Simulation summary

Q: What does PBE give for MoP₂ [Cmc2₁]?
A: The DOS within ~0.4 eV of E_F is 0.179 states/eV per atom.